Computed values

tetragonal ScCuAl2 intermetallic [P4/mmm] / r2SCAN / lowest ω_opt(Γ) (< 0 if imaginary) 118.3 cm^-1
tetragonal ZnCo2In intermetallic [P4/mmm] / HSEsol / lowest ω_opt(Γ) (< 0 if imaginary) 113.8 cm^-1
RbLaSe2 [P-3m1] / PBEsol / lowest ω_opt(Γ) (< 0 if imaginary) 50.10 cm^-1 / average electronic part of the relative permittivity 5.296 / average κL at room temperature 1.920 W m⁻¹ K⁻¹ / lattice thermal conductivity perpendicular to the c axis at room temperature 2.315 W m⁻¹ K⁻¹ / c-axis phonon thermal conductivity κph at room temperature 1.132 W m⁻¹ K⁻¹ / orientation-averaged phonon thermal conductivity at room temperature for isotopically pure material 1.933 W m⁻¹ K⁻¹
L10 VPt, +4.5% equibiaxial strain in (100) / r2SCAN / lowest ω_opt(Γ) (< 0 if imaginary) 124.3 cm^-1
monoclinic ordered Cd0.75Zn0.25Se0.75Te0.25 [Pm], -2.4% biaxial strain in (010), no Poisson relaxation / r2SCAN / lowest ω_opt(Γ) (< 0 if imaginary) 30.05 cm^-1
tetragonal LiCdPTe4 [I-4], -0.8% [110] uniaxial strain / r2SCAN / lowest ω_opt(Γ) (< 0 if imaginary) 27.39 cm^-1
rhombohedral niobium titanium selenide (NbTi2Se6) [R-3] / r2SCAN+D3(BJ) / lowest ω_opt(Γ) (< 0 if imaginary) 91.63 cm^-1
rhombohedral thallium hexafluoroarsenate [R-3] / PBEsol (remark: doubtful: two programs disagree under PBEsol) / lowest ω_opt(Γ) (< 0 if imaginary) 33.40 cm^-1
cubic Pt3Al, -1.2% equibiaxial strain in (001) / r2SCAN / lowest ω_opt(Γ) (< 0 if imaginary) 101.6 cm^-1
tetragonal IrRh2Zn intermetallic [I-4m2] / PBEsol / lowest ω_opt(Γ) (< 0 if imaginary) 161.0 cm^-1 / ρph(300 K) in the ab plane 9.277 uOhm cm / phonon-limited resistivity along the c axis at room temperature 19.29 uOhm cm / total EPC strength λ 0.218 / electronic MFP λe (T = 300 K) 9.880 nm
WMoVC3 [P-6] / PBEsol / lowest ω_opt(Γ) (< 0 if imaginary) 208.4 cm^-1
orthorhombic tungsten phosphide, -1% equibiaxial strain in (010) / HSE06 / lowest ω_opt(Γ) (< 0 if imaginary) 132.0 cm^-1
Cu4Bi [I4/m] / HSE12 / lowest ω_opt(Γ) (< 0 if imaginary) 78.81 cm^-1
NiAs-type NbS [P63/mmc], +3% biaxial strain in the (10-10) plane, other dimensions held / LDA / lowest ω_opt(Γ) (< 0 if imaginary) 124.0 cm^-1
cubic V3Hg intermetallic [Pm-3n] / HISS (remark: doubtful) / lowest ω_opt(Γ) (< 0 if imaginary) 84.41 cm^-1
rhombohedral ordered Mg0.2Hg0.6Zn0.2Te [R3m], P = 3 GPa / PBEsol / lowest ω_opt(Γ) (< 0 if imaginary) 13.19 cm^-1